DFT results

* (01-18)-oriented Sc7As4Te3 surface in R-3m: DFT (PBEsol) work function 3.09 eV
* (110)-oriented ScNb5C6 surface in P4/mmm: DFT (r2SCAN) work function 3.69 eV
* (102)-oriented HfCu surface in P4/nmm: DFT (r2SCAN) work function 4.10 eV
* (10-13)-oriented TiNb5 surface in P-3m1: r²SCAN+rVV10 work function 4.31 eV
* (112)-oriented Cu3Au2 surface in I4/mmm: r²SCAN+rVV10 work function 4.80 eV
* (101)-oriented Mo3B4 surface in Immm: DFT (PBEsol) work function 4.81 eV
* RhPtAl2 in Fm-3m, (211) surface: DFT (PBEsol) work function 4.59 eV
* (310)-oriented Hf2Ni2Sn surface in P42/mnm, no spin: DFT (r2SCAN) work function 4.22 eV
* MnAg3 in Pm-3m, (111) surface: DFT (r2SCAN) work function 4.36 eV
* MgHg2 in P6222, (0001) surface: DFT (r2SCAN) work function 3.92 eV
* (112)-oriented BaAu2Bi2 surface in I4/mmm: r²SCAN+rVV10 work function 3.64 eV
* (100)-oriented CoNi3Si8 surface in Pm-3m, no spin: DFT (r2SCAN) work function 4.64 eV